First-principles data

caesium oxide (space group Pn-3m, No. 224) / r2SCAN+rVV10 / density: 3.63 g/cm³ / energy above competing phases: 344 meV/atom / cohesive energy: 2.32 eV/atom; vs expt.: Cs2O (R-3m): cohesive energy 723 kJ/mol (atomization energy of the solid, per formula unit); Cs2O (hexagonal, R-3m): density 4.65 g/cm³ (298 K)
tantalum aluminum silicide TaAlSi (space group Cmcm, No. 63) / GGA-PBEsol / density: 8.61 g/cm³ / energy above competing phases: 91 meV/atom / states at Fermi level: 0.22 per eV per atom
magnesium zirconium nitride Mg2Zr7N9 (space group P-3m1, No. 164) / r²SCAN / density: 6.36 g/cm³ / energy above competing phases: 42 meV/atom / cohesive energy: 6.58 eV/atom / states at Fermi level: 0.20 per eV per atom
Cs4Pd (space group Im-3m) / r2SCAN+rVV10 / density: 3.30 g/cm³ / energy above competing phases: 151 meV/atom / cohesive energy: 1.36 eV/atom / states at Fermi level: 0.38 per eV per atom
CsSrLaNi6P6 (space group P4/nmm) / r²SCAN / density: 5.53 g/cm³ / energy above competing phases: 36 meV/atom / cohesive energy: 4.47 eV/atom / states at Fermi level: 0.56 per eV per atom
ZrNbWO6(AsO4) (space group P4_2, No. 77) / r2SCAN+rVV10 / density: 5.40 g/cm³ / energy above competing phases: 94 meV/atom / cohesive energy: 6.23 eV/atom
hafnium niobium antimonide Hf3Nb3Sb2 (space group R32, No. 155) / r2SCAN+rVV10 / density: 11.19 g/cm³ / energy above competing phases: 97 meV/atom / cohesive energy: 6.07 eV/atom / states at Fermi level: 1.03 per eV per atom
titanium sesquioxide (space group Pbcn, No. 60) / r2SCAN+U / density: 4.57 g/cm³ / energy above competing phases: 22 meV/atom; vs expt.: Ti2O3 (trigonal, R-3c): density 4.6 g/cm³
AgGaSi2P4 (space group I-4) / r²SCAN / density: 3.80 g/cm³ / energy above competing phases: -6 meV/atom / cohesive energy: 3.83 eV/atom
palladium germanide PdGe2 (space group Fm-3m, No. 225) / r²SCAN / density: 7.69 g/cm³ / energy above competing phases: 150 meV/atom / cohesive energy: 4.08 eV/atom / states at Fermi level: 0.34 per eV per atom
HfP2O6 (space group P21) / r²SCAN / density: 4.36 g/cm³ / energy above competing phases: 80 meV/atom / cohesive energy: 6.10 eV/atom
LiW2O4Br5 (space group Cc, No. 9), non-spin-polarized / r2SCAN+rVV10 / density: 5.14 g/cm³ / cohesive energy: 4.66 eV/atom
TaCoCuAl (space group F-43m) / r²SCAN / density: 10.32 g/cm³ / energy above competing phases: 120 meV/atom / cohesive energy: 5.30 eV/atom / states at Fermi level: 0.05 per eV per atom
BaLa4Si3O13 (space group P-6) / r²SCAN / density: 5.38 g/cm³ / energy above competing phases: 6 meV/atom / cohesive energy: 6.81 eV/atom
chalcopyrite AgFeSe2 / r²SCAN / density: 5.56 g/cm³ / energy above competing phases: 9 meV/atom / cohesive energy: 3.47 eV/atom
Sc4GeAs3 (space group Cmmm, No. 65) / r²SCAN / density: 4.80 g/cm³ / energy above competing phases: 72 meV/atom / cohesive energy: 4.91 eV/atom / states at Fermi level: 0.26 per eV per atom
RuAsTe (space group P2_1/c, No. 14) / r2SCAN+rVV10 / density: 8.53 g/cm³ / energy above competing phases: 135 meV/atom / cohesive energy: 4.44 eV/atom; vs expt.: density 8.58 g/cm³ (arsenopyrite type, 298 K, X-ray density)
TbSb (space group P63/mmc), no spin / r2SCAN+rVV10 / density: 7.75 g/cm³ / states at Fermi level: 0.125 per eV per atom
Pd3Te4 (space group Fd-3m), no spin / r²SCAN / density: 7.75 g/cm³ / cohesive energy: 3.39 eV/atom / states at Fermi level: 0.60 per eV per atom
layered lithium chromium oxide (space group R-3m, No. 166) / r2SCAN+U / density: 4.33 g/cm³ / energy above competing phases: -139 meV/atom
barium magnesium tungsten nitride BaMg2WN4 (space group P3_121, No. 152) / r²SCAN / density: 5.86 g/cm³ / energy above competing phases: 39 meV/atom / cohesive energy: 5.13 eV/atom
Cr4C3N (space group P-6m2, No. 187) / r²SCAN / density: 6.62 g/cm³ / energy above competing phases: 105 meV/atom / cohesive energy: 5.31 eV/atom / states at Fermi level: 0.28 per eV per atom
rhodium vanadate (space group Cc, No. 9) / r2SCAN+U / density: 5.84 g/cm³ / energy above competing phases: 13 meV/atom
Y-Pd-Ga compound YPdGa2 (space group Cmcm, No. 63) / r²SCAN / density: 7.58 g/cm³ / energy above competing phases: -22 meV/atom / cohesive energy: 4.33 eV/atom / states at Fermi level: 0.38 per eV per atom
vanadium tungsten oxide VWO4 (space group Pc, No. 7) / r2SCAN+U / density: 6.72 g/cm³ / energy above competing phases: 77 meV/atom
bismuth platinum oxide Bi7Pt10O24 (space group P1, No. 1) / GGA-PBEsol / density: 11.85 g/cm³ / energy above competing phases: 46 meV/atom / states at Fermi level: 0.38 per eV per atom
ZrHgTl6 (space group P4mm) / r²SCAN / density: 11.48 g/cm³ / energy above competing phases: 60 meV/atom / cohesive energy: 2.33 eV/atom / states at Fermi level: 0.57 per eV per atom
bismuth vanadium oxide BiVO3 (space group P2_1/c, No. 14) / r2SCAN+U / density: 8.51 g/cm³ / energy above competing phases: 57 meV/atom
bismuth scandium oxide BiScO4 (space group P2/c, No. 13) / r²SCAN / density: 6.97 g/cm³ / energy above competing phases: 25 meV/atom / cohesive energy: 5.06 eV/atom
Zr-Nb-Cd compound Zr2Nb3Cd5 (space group Amm2, No. 38) / r²SCAN / density: 8.25 g/cm³ / cohesive energy: 3.60 eV/atom / states at Fermi level: 0.705 per eV per atom
GeTe4 (space group I-42d) / r2SCAN+rVV10 / density: 5.53 g/cm³ / energy above competing phases: 57 meV/atom / cohesive energy: 2.79 eV/atom
cadmium antimonide CdSb2 (space group Pna2_1, No. 33) / r2SCAN+rVV10 / density: 5.58 g/cm³ / energy above competing phases: 38 meV/atom / cohesive energy: 2.32 eV/atom